At the r2SCAN+U shifted to the HSE06 gap level, CoCrF6Na (space group #163) shows a photon energy at which the direct absorption coefficient reaches 1 μm⁻¹ of 5.37 eV, a theoretical onset energy in excess of the band gap E_g of 0.15 eV, a photon energy at which the direct absorption coefficient reaches 10 μm⁻¹ of 6.30 eV, an α at 589 nm (direct transitions only) of 0.00 per μm and a photovoltaic efficiency limit of a 0.5 μm film from direct optical transitions of 0.0 %.
At the r2SCAN+U shifted to the HSE06 gap level, Mg30MnO32V (space group #123) shows a photon energy at which the direct absorption coefficient reaches 1 μm⁻¹ of 4.14 eV, a theoretical onset energy in excess of the band gap E_g of 0.99 eV, a photon energy at which the direct absorption coefficient reaches 10 μm⁻¹ of 4.18 eV, an α at 589 nm (direct transitions only) of 0.00 per μm and a photovoltaic efficiency limit of a 0.5 μm film from direct optical transitions of 0.0 %.
According to r2SCAN shifted to the HSE06 gap, Ag2AlF8Na (space group #12) has a photon energy at which the direct absorption coefficient reaches 1 μm⁻¹ of 2.97 eV, a theoretical onset energy in excess of the band gap E_g of 0.03 eV, a photon energy at which the direct absorption coefficient reaches 10 μm⁻¹ of 3.04 eV, an α at 589 nm (direct transitions only) of 0.00 per μm and a photovoltaic efficiency limit of a 0.5 μm film from direct optical transitions of 4.9 %.
At the r2SCAN+rVV10 shifted to the HSE06 gap level, C14H10BrNO2 (space group #2) shows a photon energy at which the direct absorption coefficient reaches 1 μm⁻¹ of 4.76 eV, a theoretical onset energy in excess of the band gap E_g of 0.22 eV, a photon energy at which the direct absorption coefficient reaches 10 μm⁻¹ of 4.83 eV, an α at 589 nm (direct transitions only) of 0.00 per μm and a photovoltaic efficiency limit of a 0.5 μm film from direct optical transitions of 0.0 %.
According to r2SCAN+U shifted to the HSE06 gap, AgCrF4 (space group #65) has a photon energy at which the direct absorption coefficient reaches 1 μm⁻¹ of 4.23 eV, a theoretical onset energy in excess of the band gap E_g of 0.37 eV, a photon energy at which the direct absorption coefficient reaches 10 μm⁻¹ of 4.71 eV, an α at 589 nm (direct transitions only) of 0.00 per μm and a photovoltaic efficiency limit of a 0.5 μm film from direct optical transitions of 0.0 %.
At the r2SCAN+rVV10 shifted to the HSE06 gap level, C18H20N6O6 (space group #2) shows a photon energy at which the direct absorption coefficient reaches 1 μm⁻¹ of 4.11 eV, a theoretical onset energy in excess of the band gap E_g of 0.09 eV, a photon energy at which the direct absorption coefficient reaches 10 μm⁻¹ of 4.13 eV, an α at 589 nm (direct transitions only) of 0.00 per μm and a photovoltaic efficiency limit of a 0.5 μm film from direct optical transitions of 0.0 %.
At the r2SCAN shifted to the HSE06 gap level, LiBr·H2O (space group #63) shows a photon energy at which the direct absorption coefficient reaches 1 μm⁻¹ of 5.86 eV, a theoretical onset energy in excess of the band gap E_g of 0.13 eV, a photon energy at which the direct absorption coefficient reaches 10 μm⁻¹ of 6.52 eV, an α at 589 nm (direct transitions only) of 0.00 per μm and a photovoltaic efficiency limit of a 0.5 μm film from direct optical transitions of 0.0 %.
According to r2SCAN shifted to the HSE06 gap with spin–orbit coupling, SrPb2Br6·5H2O (space group #15) has a photon energy at which the direct absorption coefficient reaches 1 μm⁻¹ of 3.79 eV, a theoretical onset energy in excess of the band gap E_g of 0.09 eV, a photon energy at which the direct absorption coefficient reaches 10 μm⁻¹ of 3.89 eV, an α at 589 nm (direct transitions only) of 0.00 per μm and a photovoltaic efficiency limit of a 0.5 μm film from direct optical transitions of 0.3 %.
At the r2SCAN shifted to the HSE06 gap level, BaCuH4K (space group #11) shows a photon energy at which the direct absorption coefficient reaches 1 μm⁻¹ of 3.40 eV, a theoretical onset energy in excess of the band gap E_g of 0.31 eV, a photon energy at which the direct absorption coefficient reaches 10 μm⁻¹ of 3.61 eV, an α at 589 nm (direct transitions only) of 0.00 per μm and a photovoltaic efficiency limit of a 0.5 μm film from direct optical transitions of 1.5 %.
According to r2SCAN+U shifted to the HSE06 gap, CrCl2 (chromium(II) chloride) (space group #14) has a photon energy at which the direct absorption coefficient reaches 1 μm⁻¹ of 3.63 eV, a theoretical onset energy in excess of the band gap E_g of 0.11 eV, a photon energy at which the direct absorption coefficient reaches 10 μm⁻¹ of 3.72 eV, an α at 589 nm (direct transitions only) of 0.00 per μm and a photovoltaic efficiency limit of a 0.5 μm film from direct optical transitions of 0.7 %.
According to r2SCAN+rVV10 shifted to the HSE06 gap, C6H14O5 (space group #4) has a photon energy at which the direct absorption coefficient reaches 1 μm⁻¹ of 7.58 eV, a theoretical onset energy in excess of the band gap E_g of 0.41 eV, a photon energy at which the direct absorption coefficient reaches 10 μm⁻¹ of 8.45 eV, an α at 589 nm (direct transitions only) of 0.00 per μm and a photovoltaic efficiency limit of a 0.5 μm film from direct optical transitions of 0.0 %.
At the r2SCAN shifted to the HSE06 gap level, Nb3O7F (space group Pnma) shows a photon energy at which the direct absorption coefficient reaches 1 μm⁻¹ of 4.12 eV, a theoretical onset energy in excess of the band gap E_g of 0.30 eV, a photon energy at which the direct absorption coefficient reaches 10 μm⁻¹ of 4.41 eV, an α at 589 nm (direct transitions only) of 0.00 per μm and a photovoltaic efficiency limit of a 0.5 μm film from direct optical transitions of 0.0 %.
At the r2SCAN shifted to the HSE06 gap level, K2O4TaTl (space group #42) shows a photon energy at which the direct absorption coefficient reaches 1 μm⁻¹ of 4.43 eV, a theoretical onset energy in excess of the band gap E_g of 0.40 eV, a photon energy at which the direct absorption coefficient reaches 10 μm⁻¹ of 4.46 eV, an α at 589 nm (direct transitions only) of 0.00 per μm and a photovoltaic efficiency limit of a 0.5 μm film from direct optical transitions of 0.0 %.
According to r2SCAN+rVV10 shifted to the HSE06 gap, C12H10O2 (space group P21/c) has a photon energy at which the direct absorption coefficient reaches 1 μm⁻¹ of 3.27 eV, a theoretical onset energy in excess of the band gap E_g of 0.00 eV, a photon energy at which the direct absorption coefficient reaches 10 μm⁻¹ of 3.37 eV, an α at 589 nm (direct transitions only) of 0.00 per μm and a photovoltaic efficiency limit of a 0.5 μm film from direct optical transitions of 2.3 %.
At the r2SCAN shifted to the HSE06 gap level, O6SeSrV (space group #163) shows a photon energy at which the direct absorption coefficient reaches 1 μm⁻¹ of 2.99 eV, a theoretical onset energy in excess of the band gap E_g of 0.04 eV, a photon energy at which the direct absorption coefficient reaches 10 μm⁻¹ of 3.06 eV, an α at 589 nm (direct transitions only) of 0.00 per μm and a photovoltaic efficiency limit of a 0.5 μm film from direct optical transitions of 4.6 %.
According to r2SCAN shifted to the HSE06 gap, HfLa2MgO6 (space group #148) has a photon energy at which the direct absorption coefficient reaches 1 μm⁻¹ of 6.36 eV, a theoretical onset energy in excess of the band gap E_g of 0.09 eV, a photon energy at which the direct absorption coefficient reaches 10 μm⁻¹ of 6.60 eV, an α at 589 nm (direct transitions only) of 0.00 per μm and a photovoltaic efficiency limit of a 0.5 μm film from direct optical transitions of 0.0 %.